{"compound": "N1 Nb1 P1 Ta1", "space_group": "P1", "method": "PET-MAD-S 1.6 (machine-learned potential)", "polycrystalline shear wave velocity [km s⁻¹]": 3.687, "Debye characteristic temperature from elastic data [K]": 511.3}
{"compound": "Mg2 O10 Sn3 Ti1", "space_group": "Cm", "method": "rigid-ion Morse (force field)", "polycrystalline shear wave velocity [km s⁻¹]": 3.792, "Debye characteristic temperature from elastic data [K]": 541.0}
{"compound": "Cu1 Pd1 Sn8", "space_group": "C222", "method": "PET-OMat-S (machine-learned potential)", "polycrystalline shear wave velocity [km s⁻¹]": 1.445, "Debye characteristic temperature from elastic data [K]": 165.4}
{"compound": "Mg1 O4 Sn1 Zn1", "space_group": "Imma", "method": "PBE", "polycrystalline shear wave velocity [km s⁻¹]": 3.208, "Debye characteristic temperature from elastic data [K]": 470.0}
{"compound": "ordered Cs₀.₅K₀.₅Ag₂Cl₂I₀.₅Br₀.₅", "space_group": "Pm", "method": "PET-OMat-S+D3(BJ) (machine-learned potential)", "remark": "doubtful: it relaxed to a cell whose proportions differ from the given one's by over 8%", "polycrystalline shear wave velocity [km s⁻¹]": 1.053, "Debye characteristic temperature from elastic data [K]": 114.1}
{"compound": "Y9Sc2InN12", "space_group": "C2/m", "method": "PET-OMAD-S (machine-learned potential)", "polycrystalline shear wave velocity [km s⁻¹]": 4.407, "Debye characteristic temperature from elastic data [K]": 608.1}
{"compound": "Fe1 Ni3 O4", "space_group": "Pm3̄m", "method": "SevenNet-l3i5 (machine-learned potential)", "remark": "not the ground state", "polycrystalline shear wave velocity [km s⁻¹]": 3.834, "Debye characteristic temperature from elastic data [K]": 600.3}
{"compound": "ordered Al₀.₇₅In₀.₂₅N", "space_group": "P4̄3m", "method": "PET-OMat-S+D3(BJ) (machine-learned potential)", "polycrystalline shear wave velocity [km s⁻¹]": 4.690, "Debye characteristic temperature from elastic data [K]": 686.3}
{"compound": "Cd1 Mg5", "space_group": "P6̄2m", "method": "PET-MAD-S 1.6 (machine-learned potential)", "polycrystalline shear wave velocity [km s⁻¹]": 2.641, "Debye characteristic temperature from elastic data [K]": 313.4}
{"compound": "ordered Mg₂Sn₀.₅Si₀.₅O₄", "space_group": "F4̄3m", "method": "rigid-ion Morse (force field)", "polycrystalline shear wave velocity [km s⁻¹]": 3.748, "Debye characteristic temperature from elastic data [K]": 566.6}
{"compound": "ordered ZnSi₀.₂₅Ge₀.₇₅N₂", "space_group": "P1", "method": "MACE-MPA-0 (machine-learned potential)", "polycrystalline shear wave velocity [km s⁻¹]": 4.181, "Debye characteristic temperature from elastic data [K]": 612.7}
{"compound": "Ta2VB6", "space_group": "R-3m", "method": "PBE", "polycrystalline shear wave velocity [km s⁻¹]": 4.626, "Debye characteristic temperature from elastic data [K]": 735.9}
{"compound": "ordered InAlSe₀.₅S₂.₅", "space_group": "C2", "method": "PET-MAD-S 1.6 (machine-learned potential)", "polycrystalline shear wave velocity [km s⁻¹]": 2.868, "Debye characteristic temperature from elastic data [K]": 350.8}
{"compound": "ordered SnSe₁.₇₅S₀.₂₅", "space_group": "R3m", "method": "PBE", "polycrystalline shear wave velocity [km s⁻¹]": 1.926, "Debye characteristic temperature from elastic data [K]": 210.2}
{"compound": "ordered CsBr₀.₅Cl₀.₅", "space_group": "Fm3̄m", "method": "PBE", "polycrystalline shear wave velocity [km s⁻¹]": 1.307, "Debye characteristic temperature from elastic data [K]": 126.3}
{"compound": "Ag1 Au1 Pt1", "space_group": "C2/c", "method": "EAM (force field)", "polycrystalline shear wave velocity [km s⁻¹]": 1.523, "Debye characteristic temperature from elastic data [K]": 204.3}